Task: estimate the HISS result for a gallium vacancy near the interface of Al2O3 with the As-terminated (001) surface of In0.5Ga0.5As (in In0.5Ga0.5As, 5.4 Å off interface 2, lower face (001) of In0.5Ga0.5As terminated by As against Al2O3, bonded to 4 As) (remark: one site in one model; a metastable level in HSE06; the same calculation in HSE06 missed its lab check).
Answer: transition level above valence band of In0.5Ga0.5As (-2/-3) 0.84 eV